Computed values

compound; symmetry; system; theory; result
cubic Si; Fd-3m; shear plane (111), shear direction [11-2], isotropic tension held at 2 GPa, remaining stresses relaxed, with the hydrostatically expanded crystal as the stress and strain reference; PBEsol; "true shear stress at a shear strain of 21% 6.59 GPa; true shear stress at a shear strain of 24.5% 6.86 GPa; true shear stress at a shear strain of 28% 7.03 GPa; true shear stress at a shear strain of 31.5% 6.93 GPa; true shear stress at a shear strain of 35% 6.79 GPa"
Al1 N1; P63mc; ordered alloy with silicon at a site fraction x = 1/8 on the aluminum sublattice, hexagonal wurtzite, P3m1-symmetric Al7SiN8 cell with no net charge, shear deformation in the (10-10)[-12-10] system, otherwise stress-free; r2SCAN; "true shear stress at a shear strain of 21% 18.3 GPa; true shear stress at a shear strain of 24.5% 19.0 GPa; true shear stress at a shear strain of 28% 18.4 GPa"
ZnO; P63mc; wurtzite structure, in shear on (11-22) along [-1-123], other stresses relaxed; RPBE; "true shear stress at a shear strain of 21% 7.52 GPa; true shear stress at a shear strain of 24.5% 7.84 GPa; true shear stress at a shear strain of 28% 7.72 GPa; true shear stress at a shear strain of 31.5% 7.00 GPa"
cubic Mo; Im-3m; (112)[-1-11] shear at a constant hydrostatic pressure of 8 GPa, other stress components relaxed, stress and strain relative to the hydrostatic state; PBEsol; "true shear stress at a shear strain of 19.2% 17.4 GPa; true shear stress at a shear strain of 21% 16.6 GPa"